Calculated properties

According to r2SCAN, Al3InAs4 (P-43m) (-1% uniaxial strain along [110]) has an atomic volume of 24.0 Å3/atom.

At the LDA level, AuCu3Sn4 (C2, no. 5) (biaxial ε∥ = +1%, (001) plane) shows a near-Fermi-level density of states (DOS, window half-width ≈ 0.4 eV) of 0.317 states/eV per atom, an E(ε) − E(0) of 1.792 meV/atom and a mean in-plane normal stress in the tension-positive convention of 1.413 GPa.